Q: What does r2SCAN give for Sr2RhZn3 [Pmm2]?
A: The average QTAIM charge of Sr is 1.35 e, the average QTAIM charge of Rh is -1.28 e and the average QTAIM charge of Zn is -0.47 e.

Task: estimate the r2SCAN result for LaCu9Si4 [I4/mcm].
Answer: formation energy per atom -0.3 eV/atom